Simulation summary

InGaZnO4 (amorphous, low density, 4.75 g/cm³), O atom (bonded to 1 In, 1 Ga and 1 Zn; to 1 In, 1 Ga and 2 Zn without the defect; 2.65 Å from the defect) at an O vacancy holding one H (charge +1; as H on metal; the missing O was bonded to 1 In, 1 Ga and 1 Zn; nearest metals In at 2.0 Å, Zn at 2.0 Å, Ga at 3.4 Å, In at 3.6 Å and Zn at 4.1 Å) by DFT (r2SCAN) (remark: not checked against measurements; a learned potential made the glass; without the cell's charged background, about 0.2 eV higher per unit of positive charge; with the core hole its sign may differ) => initial-state O 1s binding energy relative to the average for oxygen in the defect-free film -0.26 eV, initial-state O 1s core-level shift (CLS) from the same atom's binding energy in the pristine structure 0.07 eV